First-principles data

Al$_2$PtCo in P2$_1$ | HISS | density of states within about 0.4 eV of the Fermi level 0.151 states/eV per atom | spin polarisation near the Fermi level -33.89 % | largest spin moment on one atom 1.562 μB
IrO2 in Pa-3, -3% biaxial strain in the (001) plane | mBEEF | density of states within about 0.4 eV of the Fermi level 0.613 states/eV per atom
FeNb$_4$Ta$_3$ in P4/mmm, ferromagnetic (001) planes stacked antiferromagnetically | DFT-r2SCAN | density of states within about 0.4 eV of the Fermi level 1.054 states/eV per atom | largest spin moment on one atom 1.881 μB
Ta3CuAu2Zn6 in Cmmm | TM (remark: doubtful: the cell isn't fully relaxed) | density of states within about 0.4 eV of the Fermi level 0.370 states/eV per atom
PtCo5Al6 in Cmmm | DFT-HSE06 | density of states within about 0.4 eV of the Fermi level 0.299 states/eV per atom | spin polarisation near the Fermi level -22.29 % | largest spin moment on one atom 1.405 μB
C$_{18}$H$_{12}$CuS$_{12}$ in P$\bar{1}$, (010) in-plane biaxial strain of +1.5% | HSE06+D3(BJ) | density of states within about 0.4 eV of the Fermi level 0.109 states/eV per atom | energy relative to the unstrained cell 0.583 meV/atom | mean in-plane stress, positive in tension 0.501 GPa
V$_2$S$_5$ in P2$_1$/m | r2SCAN+D3(BJ) | density of states within about 0.4 eV of the Fermi level 0.173 states/eV per atom
Cu$_4$CaSrO$_6$ in Pmm2 | GAM | density of states within about 0.4 eV of the Fermi level 0.311 states/eV per atom
Cr₂MoVN₄ (chromium molybdenum vanadium nitride) in P3m1, P3m1 ordering, 9% unlike pairs | DFT-PBEsol | density of states within about 0.4 eV of the Fermi level 0.570 states/eV per atom | energy relative to the P-6m2 order with 18% unlike pairs 19.20 meV/atom
MoCrNb$_2$Ta$_8$ in I4/mmm | SG4 | density of states within about 0.4 eV of the Fermi level 1.211 states/eV per atom
VNb$_3$As$_4$Te$_4$ in C2 | mBEEF | density of states within about 0.4 eV of the Fermi level 0.446 states/eV per atom | spin polarisation near the Fermi level 23.29 % | largest spin moment on one atom 2.156 μB
Cu2SiTe3 in Cm, Imm2 order | DFT-r2SCAN | density of states within about 0.4 eV of the Fermi level 0.152 states/eV per atom | energy relative to the Cc order 2.562 meV/atom
NiHf in P31m | DFT-r2SCAN | density of states within about 0.4 eV of the Fermi level 0.819 states/eV per atom
SnCu$_2$SeTe$_2$ in Cmc2$_1$ | DFT-PBEsol | density of states within about 0.4 eV of the Fermi level 0.337 states/eV per atom
Sn$_3$TaSe$_8$ in P$\bar{3}$m1 | r2SCAN+rVV10 | density of states within about 0.4 eV of the Fermi level 0.209 states/eV per atom
ZrSeTe in Cm | rev-vdW-DF2 | density of states within about 0.4 eV of the Fermi level 0.246 states/eV per atom | energy relative to the P21/m order -4.946 meV/atom